1. Fm-3m Pt(111) on R-3m NiBr2(0001): r2SCAN+rVV10 (remark: this method failed a lab check: work of separation) work of separation 0.544 J/m²
2. F-43m AlAs(100) on F-43m ZnTe(110): r2SCAN+rVV10 with HSE06 band edges valence offset (film less substrate) -0.310 eV, conduction offset (film less substrate) -0.364 eV